Computed values

Q: What does transition-state theory on r2SCAN+rVV10 (no better than guessing on published processes) give for the initial uptake of MoOF4 with no inhibitor on bare Mo(110) versus AlN(0001), with NH$_2$ on three in four of the top Al atoms and NH$_3$ on the rest (precursor at 10 Pa) (remark: this method missed its lab check on sticking probabilities; first steps on ideal surfaces, not a film's selectivity; this approach missed its lab check on selectivity; uptake on AlN may be too low; uptake on Mo(110) may be too high)?
A: The log10 of the uptake rate ratio of Mo(110) to AlN at 250 °C is 1.4, the log10 of the uptake rate ratio of Mo(110) to AlN at 400 °C is 1.9 and the log10 of the uptake rate ratio of Mo(110) to AlN at 550 °C is 2.2.